DFT results

compound & symmetry & case & method & unit-cell edge length a [angstrom] & c lattice constant [angstrom] & ⟨d$_{NN}$⟩ (dopant site, 12-fold coordination) [angstrom] & atomic volume change ΔΩ/Ω$_0$ [%] \\
\hline
NiPd$_2$Co$_5$ & #160 & substitutional Cu on the Co site (site 4 of 5), doped with 5% copper & DFT (PBEsol) & 2.563 & 49.27 & 2.513 & 0.318 \\